| formula | space group | system | functional | remark | result |
|---|---|---|---|---|---|
| amorphous InGaZnO4 of low density (5.24 g/cm³) | - | O atom (bonded to 2 In and 1 Zn; 3.99 Å from the defect) at an O vacancy holding two H (charge 0; as two H on metals; the missing O was bonded to 2 Ga and 1 Zn; nearest metals Ga at 1.7 Å, Ga at 1.9 Å, Zn at 3.4 Å, In at 3.9 Å and Ga at 4.1 Å) | r²SCAN | not checked against measurements; a learned potential made the glass; with the core hole its sign may differ | initial-state O 1s core-level shift (CLS) from the mean O binding energy in the defect-free film -0.21 eV; O 1s binding energy shift in the initial-state approximation, relative to the same atom without the defect 0.01 eV |
| wurtzite AlN | P63mc | interstitial N, charge 0, spin 1/2, about Cs symmetry, nucleus: Al with 4 N at 1.87 to 1.90 Å, 4.44 Å from the atom with the most spin, mean of 2 alike | PBEsol on HSE06 geometries | the isotropic part lacks core polarization | isotropic component of the aluminum-27 hyperfine interaction 5.30 MHz; ²⁷Al dipolar hyperfine coupling b (A_∥ = a_iso + 2b) 0.76 MHz |
| coherent epitaxial Ni film on Al(110) | - | - | RPBE | the same calculation in r2SCAN+rVV10 missed its lab check on wetting; two layers have merged into one denser, buckled layer; includes a change of the substrate itself; a form with a torn or sheared substrate is lower | film growth energy per atom for monolayer 3, referenced to the relaxed bulk metal -0.27 eV; energy to add 3 monolayers together from the unstrained bulk metal, per cell with one atom in each -0.23 eV |
| the gas-phase silylation MoH2Cp2 + SiH4 → MoH(SiH3)Cp2 + H2 | - | - | transition-state theory with Eckart tunneling on ωB97M-V//ωB97X-D3(BJ) | not checked against measurements | log₁₀ of the second-order rate constant (cm³ molecule⁻¹ s⁻¹) in the infinite-pressure limit at 100 °C -42.9; log₁₀ of the second-order rate constant (cm³ molecule⁻¹ s⁻¹) in the infinite-pressure limit at 200 °C -36.8; log₁₀ of the second-order rate constant (cm³ molecule⁻¹ s⁻¹) in the infinite-pressure limit at 300 °C -32.8; log₁₀ of the second-order rate constant (cm³ molecule⁻¹ s⁻¹) in the infinite-pressure limit at 400 °C -29.9 |
| monoclinic HfO2 | P21/c | hydrogen at an interstitial site, charge 0, spin 1/2, about C1 symmetry, nucleus: H with 1 O at 1.80 Å and 2 Hf at 2.13 to 2.50 Å, part of the defect and with the most spin | DD-PBE0 on HSE06 geometries | this charge is never the stable one | ¹H Fermi contact coupling 1115 MHz; ¹H dipolar hyperfine coupling T (A∥ = a_iso + 2T) 6.30 MHz; spin density integrated over the atom's Voronoi cell 0.602 electrons |
| Hf(NMe2)4 adsorbed on bare hexagonal La2O3(0001) | - | not dissociated, surface concentration 0.83E14 cm-2 | r²SCAN+rVV10 | - | length of the shortest adsorbate-to-surface N-La bond 2.75 Å; length of the shortest adsorbate-to-surface Hf-O bond 2.11 Å; largest change in Hf-N bond length on adsorption 0.102 Å; largest change in C-N bond length on adsorption 0.019 Å; largest change in C-H bond length on adsorption 0.011 Å |
| CBr2I⁻ formation by electron attachment to gas-phase CFBr2I with loss of a neutral fluorine atom | - | - | r²SCAN-D4//ωB97X-D3(BJ) | not checked against measurements | thermochemical threshold at 0 K 1.93 eV |
| dissociative attachment process e + InCl3 → Cl⁻ + InCl2 in the gas phase | - | - | r²SCAN-D4//ωB97X-D3(BJ) | not checked against measurements | thermochemical threshold at 0 K 0.03 eV |
| ordered Hf0.5Zr0.5O2 | Pc | substitutional gallium impurity at the hafnium site, polar orthorhombic phase, Hf and Zr in alternate (001) planes, charge 0, spin 1/2, about C1 symmetry, nucleus: Hf with 7 O at 2.02 to 2.36 Å, 2.36 Å from the atom with the most spin | PBEsol on HSE06 geometries | a lower, rearranged state exists | spin density integrated over the atom's Voronoi cell -0.008 electrons |
| aqueous conversion of [HfCl3(H2O)5]⁺ (dodecahedral, singlet) to [HfCl3(H2O)3]⁺ (octahedral, singlet) | - | balancing H2O in the liquid state | r²SCAN-D4/SMD//B3LYP-D4 with no outer waters | not checked against measurements | standard free energy change ΔG° at 25 °C -10.9 kJ/mol |
| splitting of CH2C(O)O* into co-products CH2* and CO2* on the (0001) face of ruthenium | - | - | rev-vdW-DF2 | this method missed its lab check | intrinsic activation energy of the surface step, from the adsorbed reactant 1.12 eV |
| model native oxide of Mo: a-MoO3, 4.1 OH nm⁻² | - | reaction O-H* + HfCl4 → O-HfCl3* + HCl at a full inhibitor layer of acetic acid (bound by AcOH + OH* → C2H3O2* + H2O; 4.1 per nm²), less one molecule per cell,, lateral cell area 1.46 nm², under 10 Pa of gas | transition-state theory on r²SCAN+rVV10 | not checked against measurements; a structure isn't fully relaxed; from a constrained structure, not a true saddle; one patch of a glass that a learned potential made; the reference layer relaxed to a lower form; the true top may be higher; with estimated vibrations | lg(r_net / s⁻¹) per site, competing pathways excluded, T = 150 °C 4.2; lg(r_net / s⁻¹) per site, competing pathways excluded, T = 250 °C 4.1; lg(r_net / s⁻¹) per site, competing pathways excluded, T = 350 °C 4.0 |
| Au | - | molybdenum on a lattice site | PBEsol | this method missed its lab check | elastic dipole P, with P_ij = P δ_ij (positive for expansion of the host) -0.8 eV |
| InP(110) surface without adsorbates | - | reaction Te (adatom) + P (top layer) → Te (top layer) + P (adatom) (an adatom's exchange into the top layer), 1.47 nm² surface cell | HSE06-D3(BJ)//r²SCAN+rVV10 | not checked against measurements; a lower path may exist | barrier height 1.65 eV; reverse reaction barrier 0.99 eV |
| clean Si(001)-2×1 with a single Ge atom at the nearest non-bonded equivalent surface site | - | reaction PH3(g) → PH2* + H* (dissociative adsorption) at the two atoms of one dimer (bare Si and bare Si), 2.36 nm² surface cell | r²SCAN+rVV10 | - | d(P-Si) of the new bond, product 2.27 Å; d(H-Si) of the new bond, product 1.49 Å |
| Sn-for-O substitution in a freestanding monolayer of SnO | - | - | HSE06 | a further charge may be stable | lowest-energy charge state for a mid-gap Fermi level 0.00 e; highest stable charge state 2 e; lower end of the range of stable charges -2 e |
| asymmetric 52.2° grain boundary (5 -11 3)/(-5 -9 7) (Σ31) in L12 Al3Sc | - | - | r²SCAN + Landauer transport | this method missed its lab check on pure metals' clean boundaries | AR 1.91 fΩ m²; average electron reflection coefficient, incident from the (5 -11 3) grain 52.3 %; average electron reflection coefficient, incident from the (-5 -9 7) grain 51.1 %; areal Landauer conductance 0.2713 ×10¹⁵ S/m² |
| splitting of the germanium–hydrogen bond of Ge(SiH3)2F–H (a cluster mimicking SiGe) by solvent water | - | 3 additional explicit water molecules, pure water, associative mechanism | ωB97M-V/SMD//B3LYP-D4 | this method missed its lab check | Gibbs energy change ΔG for forming the prereaction complex from the separated reactants at 25 °C 16.0 kJ/mol; relative Gibbs energy of the intermediate adduct (25 °C, separated reactants taken as zero) 14.0 kJ/mol; Gibbs free energy of TS2 (Ge–H cleavage and 4 H transfers) relative to the separated reactants at 25 °C 135.5 kJ/mol; ΔG of the product complex vs. separated reactants (25 °C) 3.1 kJ/mol |
| Si(100)(2×1)-F, one F atop each dimer atom | - | etch step (*Si)2(*SiF)Si• + C2F6(g) → (*Si)2(*SiF)SiF + CF3(CF2)(g) (the dangling bond taking F from C2F6), 1.18 nm² surface cell | transition-state theory on RPBE//r²SCAN+rVV10 | r2SCAN+rVV10 missed its lab check on barriers; its electronic state is in doubt; semilocal DFT tends to lower or remove radicals' barriers | log10 of the pseudo-first-order rate constant in s⁻¹ per free site, from the gas at 1 Torr and 25 °C -18.8; log10 of the pseudo-first-order rate constant in s⁻¹ per free site, from the gas at 1 Torr and 250 °C -9.8; log10 of the pseudo-first-order rate constant in s⁻¹ per free site, from the gas at 1 Torr and 600 °C -4.8 |
| EtSH adsorbed on α-cristobalite SiO2(101) with 4.9 Si-CH3 per nm² | - | coverage 0.61 per nm², intact | ωB97M-V//r²SCAN+rVV10 | not checked against measurements | adsorption energy (negative if bound) -0.36 eV |
| (Be, F) co-doped rutile TiO2 with 1 Be replacing Ti and 2 F replacing O in 16 formula units | - | energetically most favorable arrangement found, stress-free (P1), referred to the ideal rutile cell with a ≤ b | r²SCAN+rVV10 | not checked against measurements; the rutile cell is partly reconstructed; the rutile cell can't hold a distortion that may lower it | cell parameter a 4.576 Å; length of lattice vector b 4.624 Å; unit-cell edge length c 2.945 Å; volume per f.u. 31.16 Å³; max(abs(α − 90°), abs(β − 90°), abs(γ − 90°)) 0.1 ° |
| the gas-phase reaction CH3CHCCCH2 → CH3CCCCH + H2 | - | - | RPBE//PBE0-D3(BJ) | the same calculation in ωB97M-V missed its lab check on main-group barriers | activation enthalpy ΔH‡ at 298 K, one step 316.9 kJ/mol |
| CuAu-ordered GaAlAs2 | P-4m2 | interstitial B, an ordered alloy, in the growth that favours it most, with chemical potentials relative to the elements of -0.09 eV for B | r²SCAN with HSE06 band edges | a lower state may be missing; not checked against measurements | defect formation energy of the +3 charge state for E_F at the valence band edge 3.32 eV; defect formation energy of the +2 charge state for E_F at the valence band edge 3.48 eV; defect formation energy of the +1 charge state for E_F at the valence band edge 3.23 eV; defect formation energy of the 0 charge state for E_F at the valence band edge 4.60 eV; defect formation energy of the -1 charge state for E_F at the valence band edge 5.62 eV; defect formation energy of the -2 charge state for E_F at the valence band edge 7.55 eV |
| the reaction HF* → F* + H* on Co(0001) | - | - | harmonic transition-state theory on optB88-vdW//rev-vdW-DF2 | the same calculation in rev-vdW-DF2 missed its lab check on barriers | base-10 logarithm of the forward reaction rate constant in s⁻¹ at 200 °C 7.9; base-10 logarithm of the forward reaction rate constant in s⁻¹ at 300 °C 8.5; base-10 logarithm of the forward reaction rate constant in s⁻¹ at 400 °C 8.9; 300 °C reverse rate constant per site at unit coverages, log10(k/s⁻¹) 2.3; log10 of the reaction probability per gas-surface collision at 300 °C -3.4 |
| bare wurtzite ZnO(10-10) | - | reaction HfCl3* → HfCl2* + Cl* (further dissociation; following HfCl4 → HfCl3* + Cl*; the grafted Hf is bonded to three O of the surface), 1.34 nm² cell | transition-state theory on rev-vdW-DF2//r²SCAN+rVV10 | not checked against measurements | log10 of the rate constant in s⁻¹ at 100 °C 10.6; log10 of the rate constant in s⁻¹ at 200 °C 11.0; log10 of the rate constant in s⁻¹ at 300 °C 11.3; log10 of the rate constant in s⁻¹ at 400 °C 11.5 |
| Ta(CH3)3Cl2* decomposition to Ta(CH3)2Cl2* and CH3* over the N-terminated (10-11) facet of epsilon-TaN | - | - | rev-vdW-DF2 | it probably has a faster way to split; further bonds break past the saddle | TS Ta···C distance (bond cleavage) 2.99 Å; rigid-slab imaginary frequency at the first-order saddle point, given as a positive number 8 cm⁻¹; transition-state net Bader charge of the adsorbate -0.53 e; ΔZPE‡ (forward) -0.02 eV |
| amorphous In-Zn-O with In:Zn = 1:3 | - | In atom (bonded to 5 O and 1 H; to 5 O without the defect; 2.10 Å from the defect) at interstitial H (charge -1; as H on metal; nearest metals Zn at 1.8 Å, Zn at 1.9 Å, In at 2.1 Å, Zn at 2.9 Å and Zn at 3.0 Å) | HSE06 on r²SCAN geometries | such values missed their lab check, which had only other elements; a learned potential made the glass; usually not the lowest form at this charge | ¹¹⁵In nuclear quadrupole coupling constant (C_Q) 204 MHz |
| amorphous 5:1:6 indium-gallium-zinc oxide | - | O atom (neighbours Ga at 1.87 Å (which has 4 O), Zn at 2.01 Å (4 O), In at 2.09 Å (5 O); 2.37 Å from the defect) at an O vacancy (charge +2; the missing O was bonded to 2 In and 1 Zn; nearest metals Zn at 2.1 Å, In at 2.4 Å, In at 2.4 Å, Zn at 3.0 Å and In at 3.3 Å) | r²SCAN with a full core hole | such values missed their lab check; a learned potential made the glass; includes a lasting rearrangement of the glass | O K-edge XAS onset shift vs. the same atom in the defect-free structure -0.47 eV; O K-edge XAS spectral centroid relative to that of the same atom in the absence of the defect -0.14 eV |
| gaseous NbI2 | - | - | PBE0-D3(BJ) | - | dipole moment of the molecule, μ 0.45 D; E_HOMO -6.49 eV; calculated H-L gap 3.16 eV; zero-point correction 2.7 kJ/mol; molar entropy under standard conditions of pressure, 298 K 343 J/(mol K); wavenumber of the strongest IR-active mode in the harmonic approximation 272 cm⁻¹ |
| amorphous Ga2O3 containing an H_i defect | - | per-site values, averaged | HISS | a learned potential made the glass; not checked against measurements; leaves out levels buried in the valence band, so may be too shallow; some of its traps are shallow in r2SCAN, and may ionise in a larger cell | filled Kohn-Sham defect level relative to the conduction band minimum (charge -1, as a hydroxyl beside two trapped electrons) -2.68 eV |
| amorphous AlF3 | - | reaction Al* + 3 F* + 2 Zn(C2H5)2(g) → Al vacancy + AlF(C2H5)2(g) + 2 ZnF(C2H5)(g) at a top Al atom (originally bonded to 5 F), 1.39 nm² cell | r²SCAN+rVV10 | this method missed its lab check on which materials etch; one site of one small amorphous model | total reaction energy per atom removed 5.76 eV |
| the gas-phase reaction In(allyl)Me2 → InMe2 + allyl | - | - | a collision-limit estimate on CCSD(T)//PBE0-D3(BJ) | not checked against measurements; the program warned about an electronic state | upper limit of log10 k∞ (k∞ in s⁻¹) at 200 °C -4.7; upper limit of log10 k∞ (k∞ in s⁻¹) at 300 °C -0.6; upper limit of log10 k∞ (k∞ in s⁻¹) at 400 °C 2.2 |